First-principles data

| crystal | symmetry | system | method | remark | result |
|---|---|---|---|---|---|
| orthorhombic BaSrPdF6 | Aea2, #41 | at 300 K | DFT-r2SCAN | - | phonon thermal conductivity (κ_ph) 1.3 W/(m·K); isotopically pure lattice thermal conductivity 1.3 W/(m·K); phonon thermal conductivity κ_ph in grains of size 100 nm 1.1 W/(m·K); phonon thermal diffusivity D_ph 0.59 mm²/s; isochoric volumetric heat capacity 2.19 MJ/(m³ K); heat-capacity-weighted anharmonic phonon linewidth as a percentage of frequency 5.4 |
| monoclinic NiCO4 | P21, #4 | - | r2SCAN+U and HSE06 | - | ε_∞ 2.99; ε_ionic 3.30; refractive index (RI) 1.73; birefringence Δn 0.145; normal-incidence reflectance below the band gap 0.071; electronic polarizability volume 5.98 Å³ per formula unit |
| rhombohedral InGaO3 | R-3, #148 | - | DFT-r2SCAN | - | m_h* (Fröhlich model) 3.5 m_e; electron effective mass in the Fröhlich model 0.22 m_e |
| orthorhombic LiLa4AuO8 | Cmmm, #65 | - | DFT-r2SCAN | - | shortest Au–O bond length 2.01 Å; shortest Li–O bond length 2.05 Å; shortest La–O bond length 2.39 Å |
| rhombohedral CaAl2As2 | R-3m, #166 | at 300 K | DFT-r2SCAN | - | lattice thermal conductivity along the a axis within a single 100 nm grain 9.7 W/(m·K); phonon thermal conductivity in the b direction inside one 100 nm grain 9.7 W/(m·K); lattice contribution to the thermal conductivity along c within one grain of size 100 nm 7.3 W/(m·K) |
| γ-Bi2MoO6 | - | - | DFT-r2SCAN | signs depend on the cell's orientation | second-order non-linear optical coefficient d33 -7.51 pm/V; second-order non-linear optical coefficient d32 -5.64 pm/V; second-order non-linear optical coefficient d31 -5.47 pm/V |
| matteuccite (NaHSO4·H2O) | - | - | DFT-r2SCAN | - | spontaneous electric polarisation (P_s) 21.0 μC cm⁻²; upper-bound estimate of the polarization reversal barrier E_b 48.5 meV per atom; upper bound on the polar well depth 27.7 meV per atom; E_nonpolar − E_polar 27.7 meV per atom |
| monoclinic ReO3F | P2/c, #13 | at 300 K | r2SCAN+rVV10 | - | median mean free path of heat carriers 11 nm; κ-weighted median phonon speed 1.7 km/s; median heat-carrier lifetime 8.1 ps |
| hexagonal AgAuAl2O4 | P-6m2, #187 | electrons | HSE06+SOC | - | (S²σ/τ)_max at T = 300 K 4.4 ×10¹⁰ W/(m K² s); (S²σ/τ)_max at T = 600 K 12 ×10¹⁰ W/(m K² s); (S²σ/τ)_max at T = 900 K 19 ×10¹⁰ W/(m K² s) |
| cubic Li4Al3Ge3O12I | P-43n, #218 | at 300 K | DFT-r2SCAN | - | phonon thermal conductivity (κ_ph) 6.4 W/(m·K); isotopically pure lattice thermal conductivity 6.5 W/(m·K); phonon thermal conductivity κ_ph in grains of size 100 nm 3.4 W/(m·K); phonon thermal diffusivity D_ph 3.2 mm²/s; isochoric volumetric heat capacity 2.02 MJ/(m³ K); heat-capacity-weighted anharmonic phonon linewidth as a percentage of frequency 1.4 |
| tetragonal ordered CaSe0.5S0.5 | P4/mmm, #123 | - | DFT-r2SCAN | - | first moment of the normalized calcium partial phonon density of states 179 cm⁻¹; first moment of the normalized selenium partial phonon density of states 139 cm⁻¹; first moment of the normalized sulfur partial phonon density of states 197 cm⁻¹ |
| Li2O | Fm-3m | - | DFT-r2SCAN | - | slope of the CB edge energy vs. temperature at T = 300 K in a fixed cell -0.12 meV/K; ZPR_c at fixed lattice constants -220 meV; electron–phonon renormalisation of the conduction band minimum at 300 K with fixed lattice parameters -229 meV |
| α-SnSe | Pnma | - | HSE06+SOC | - | ratio of electrical conductivity to relaxation time at 600 K without doping 0.00042 ×10¹⁸ per Ω m s; ratio of electrical conductivity to relaxation time at 900 K without doping 0.021 ×10¹⁸ per Ω m s |
| tetragonal ordered Ga0.5Al0.5Sb | P-4m2, #115 | electrons | r2SCAN+SOC | The undoped crystal's own electrons and holes change the coefficient by 10 μV/K or more up to 10¹⁸ per cm³ at 900 K, and the second set's often at heavier doping and lower temperature too. Those values hang on the gap, and on giving electrons and holes the same relaxation time. r2SCAN usually makes a gap too narrow. HSE06 gives these bands a gap of 0.86 eV | absolute Seebeck coefficient S(T = 900 K) at doping level N = 1e+18 cm⁻³ -305 uV/K; absolute Seebeck coefficient S(T = 900 K) at doping level N = 1e+19 cm⁻³ -299 uV/K; absolute Seebeck coefficient S(T = 900 K) at doping level N = 1e+20 cm⁻³ -159 uV/K |
| orthorhombic VP2O7 | Fdd2, #43 | - | r2SCAN+U and HSE06 | - | square of the largest thickness-shear coupling factor k 6.2 %; highest e_31,f under substrate clamping 0.23 C/m²; maximum piezoelectric energy-harvesting figure of merit (FOM) 1.2 GPa |
| CaSnO2S | P4mm | - | DFT-r2SCAN | - | square of the largest thickness-shear coupling factor k 2.7 %; highest e_31,f under substrate clamping 0.26 C/m²; maximum piezoelectric energy-harvesting figure of merit (FOM) 0.71 GPa |
| HfS3 | Cmcm | electrons | r2SCAN+SOC | - | absolute Seebeck coefficient S(T = 300 K) at doping level N = 1e+18 cm⁻³ -505 uV/K; absolute Seebeck coefficient S(T = 300 K) at doping level N = 1e+19 cm⁻³ -309 uV/K; absolute Seebeck coefficient S(T = 300 K) at doping level N = 1e+20 cm⁻³ -130 uV/K; absolute Seebeck coefficient S(T = 300 K) at doping level N = 1e+21 cm⁻³ -49 uV/K |
| monoclinic BaTeF | C2/m, #12 | at 300 K | r2SCAN+rVV10 | - | median mean free path of heat carriers 15 nm; κ-weighted median phonon speed 1.8 km/s; median heat-carrier lifetime 7.8 ps |
| CoMnP2O7 | P1 | - | r2SCAN+U and HSE06 | - | maximum longitudinal piezoelectric modulus e 0.65 C/m²; maximum longitudinal piezoelectric strain constant 10.2 pC/N; max. piezo charge constant d (shear mode) 19.8 pC/N; unsigned hydrostatic piezo coefficient d_h 2.2 pC/N; largest longitudinal piezoelectric voltage constant 101 mV m/N; highest thickness coupling coefficient k_t² 2.2 % |
| orthorhombic BeGeAsP | I212121, #24 | - | DFT-r2SCAN | signs depend on the cell's orientation | piezoelectric strain coefficient d14 1.8 pC/N; piezoelectric strain coefficient d25 1.9 pC/N; piezoelectric strain coefficient d36 1.7 pC/N |
| cubic Sr2NiTeO6 | Fm-3m, #225 | - | r2SCAN+U and HSE06 | has imaginary modes | ε_∞ 3.78; refractive index (RI) 1.94; birefringence Δn 0.000; normal-incidence reflectance below the band gap 0.103; electronic polarizability volume 14.2 Å³ per formula unit; wavenumber of the highest-lying longitudinal polar phonon 783 cm⁻¹ |
| BaGe2As2 | P42mc | - | r2SCAN+rVV10 and r2SCAN | - | maximum longitudinal piezoelectric modulus e 0.03 C/m²; maximum longitudinal piezoelectric strain constant 0.3 pC/N; max. piezo charge constant d (shear mode) 1.2 pC/N; unsigned hydrostatic piezo coefficient d_h 0.7 pC/N; largest longitudinal piezoelectric voltage constant 1.9 mV m/N; highest thickness coupling coefficient k_t² 0.0 % |
| CrTaO4 | I41md | - | r2SCAN+U | - | net spin moment 0.00 μB per atom |
| orthorhombic K2AuBi | Cmcm, #63 | - | HSE06+SOC | - | ratio of electrical conductivity to relaxation time at 900 K without doping 0.0049 ×10¹⁸ per Ω m s |